Calculated properties

* Zr2Ta3Fe in No. 166: MACE-MPA-0 (machine-learned potential) second-order elastic constant C44 54.47 GPa, frequency of the highest optical mode at Γ in the computed cell 148.9 1/cm, Poisson's ratio νH in the Hill approximation 0.326, polycrystalline longitudinal sound velocity 4.313 km/s, shear sound speed (polycrystalline) 2.191 km/s, ΘD (elastic) 276.2 K
* Pd5Ag4Zn in P4/mmm: PET-OMAD-S (machine-learned potential) second-order elastic constant C44 77.22 GPa, Poisson's ratio νH in the Hill approximation 0.378, polycrystalline longitudinal sound velocity 4.185 km/s, shear sound speed (polycrystalline) 1.855 km/s, ΘD (elastic) 251.7 K
* ordered In0.5Al0.5Bi in No. 122: PET-OMAD-S (machine-learned potential) second-order elastic constant C44 23.41 GPa, Poisson's ratio νH in the Hill approximation 0.305, polycrystalline longitudinal sound velocity 3.051 km/s, shear sound speed (polycrystalline) 1.615 km/s, ΘD (elastic) 164.6 K
* SrZnSb2 in I4/mmm: PET-OMat-S (machine-learned potential) second-order elastic constant C44 17.83 GPa, Poisson's ratio νH in the Hill approximation 0.277, polycrystalline longitudinal sound velocity 3.255 km/s, shear sound speed (polycrystalline) 1.808 km/s, ΘD (elastic) 196.5 K